Calculated properties

r2SCAN+rVV10 predicts that Fr2LiSbCl6 [Fm-3m, No. 225] has an energy offset between the first and second valence bands of 1.13 eV. r2SCAN gives rubidium potassium magnesium hydride (RbKMg2H6) [P4/mmm, No. 123] an energy offset between the first and second valence bands of 0.26 eV.